Crystal; Symmetry; Case; Method; Result
trigonal PdCr2RuP4; P-3m1; +1.2% biaxial strain in the (0001) plane; PBE; "mean density of states in a window of roughly ±0.2 eV centred on EF 0.558 states/eV per atom; E(ε) − E(0) 2.142 meV per atom; average in-plane normal stress (+ tensile, − compressive) 2.420 GPa"
rhombohedral PbTiCl6; R3; -; vdW-DF2; formation energy per atom -1.87 eV per atom
antiperovskite Fe3GaN; -; spins ferromagnetic; PBEsol; net magnetic moment μ 1.01 μB/atom
orthorhombic TiTaSi2; Immm; +3% biaxial strain in the (010) plane; PBE; atomic volume 15.7 A^3/atom